Computed values

product complex of the gas-phase ligand exchange Ti(CH$_{3}$)Cl$_{3}$ + Al(N(CH$_{3}$)$_{2}$)3 → Ti(N(CH$_{3}$)$_{2}$)(CH$_{3}$)Cl$_{2}$ + Al(N(CH$_{3}$)$_{2}$)2Cl, singlet / ωB97X-D3(BJ) / Ti-Cl bond length (bond that breaks during the reaction) 3.89 Å / Mayer bond order of the Ti–Cl bond broken in the reaction 0.00 / Al-N bond length (bond that breaks during the reaction) 1.92 Å / Mayer bond order of the Al–N bond broken in the reaction 0.62 / separation of the titanium and nitrogen atoms between which the reaction forms a bond 2.14 Å / MBO(Ti–N) for the bond formed during the reaction 0.61
product complex of the gas-phase ligand exchange TiCpCl3 + Zn(C2H5)2 → Ti(C2H5)CpCl2 + Zn(C2H5)Cl, singlet / ωB97X-D3(BJ) / Ti-Cl bond length (bond that breaks during the reaction) 3.80 Å / Mayer bond order of the Ti–Cl bond broken in the reaction 0.06 / Zn-C bond length (bond that breaks during the reaction) 4.83 Å / Mayer bond order of the Zn–C bond broken in the reaction 0.00 / separation of the titanium and carbon atoms between which the reaction forms a bond 2.05 Å / MBO(Ti–C) for the bond formed during the reaction 1.19